Calculated properties

r2SCAN predicts that BaCaMgO8Sn2Sr (P3m1) (remark: doubtful: it includes the strain energy of another functional's geometry) has a formation energy of -2.46 eV/atom.